DFT results

r2SCAN predicts that Sb substituting for Bi in LiGeBiTe3 [P3m1] (1 in 4) has a substitution energy of 0.35 eV.
PBEsol+D3 predicts that tetragonal BaMgBiF [P4/nmm] has a hole mass (harmonic mean over directions) of 0.311 m_e.
AM05 gives a neutral Al vacancy (site 5 of 6) in Al6PAs3Sb2 [P3m1] (48-atom cell) (remark: doubtful) a net spin moment of the cell of 0.333 μB and a largest spin moment on one atom of 0.026 μB.
DD-r2SCANH predicts that H replacing O (site 1 of 2) in hexagonal SiO2 [P6_322] (1 in 24) (remark: doubtful) has a computed widest gap near the Fermi level of 5.241 eV. Experimentally, undoped SiO2 (quartz, P3121) has a band gap of 9.0 eV (approximate).
PBEsol predicts that rhombohedral Ag2Cu5 [R-3m] has a computed band gap of 0.00 eV.
HSE06 gives monoclinic SnSTe [C2] a computed widest gap near the Fermi level of 1.927 eV and a computed gap between filled and empty levels of 1.927 eV.
HSE12 gives the neutral In vacancy (site 4 of 4) in orthorhombic In7NP6 [Imm2] (28-atom cell) (remark: doubtful: the moment doesn't fit the electron count, so bands are partly filled on this k-mesh) a computed gap between filled and empty levels of 0.000 eV, a net spin moment of the cell of 1.25 μB and a largest spin moment on one atom of 0.618 μB.
r2SCAN gives Cl replacing O in orthorhombic MgHOF [Pnma] (1 in 8) a lattice constant a of 10.24 Å, a lattice constant b of 3.126 Å, a lattice constant c of 4.986 Å, a mean distance from the doped site to its nearest neighbour of 1.594 Å and a change in volume per atom of 12.55 %.